Computed values

Formula  Symmetry  System  Theory  Remark  Result
single Au adatom on bare α-quartz SiO2(0001), closed by siloxane bridges  -  -  r²SCAN+rVV10  -  shortest interatomic distance to O at the equilibrium adsorption site (lowest in energy) 3.01 Å; perpendicular height over the clean surface's highest atom, in the most favorable site 2.28 Å; q_Bader at the most stable adsorption site 0.01 e; absolute Hirshfeld spin moment of the adatom at its most stable site 0.89 μB
cubic Mg4Rh7As6  Im-3m  cell and coordinates from the r²SCAN meta-GGA  HSE06 + Boltzmann transport with a constant relaxation time  the same calculation in r2SCAN missed its lab check on Hall coefficients for a constant mean free path  initial slope dρ_H/dB of the ordinary Hall resistivity at 295 K (negative if electron-like) 11.8 ×10⁻¹⁰ m³/C